First-principles data

ordered SrMgZn$_{0.5}$Hg$_{1.5}$Si$_{2}$ [Cm], Cm ordered phase, 50% dissimilar pairs
functional: HSE06
remark: doubtful: it includes the strain energy of another functional's geometry
energy relative to the Cm ordering with 39% unlike pairs: 3.505 meV per atom